DFT results

SrPdIn [C2/m]
functional: r2SCAN meta-GGA
mean distance from the Pd site to its 4 nearest neighbours: 2.775 Å

PdP2 (palladium diphosphide) [C2/c]
functional: r2SCAN meta-GGA
mean distance from the Pd site to its 4 nearest neighbours: 2.347 Å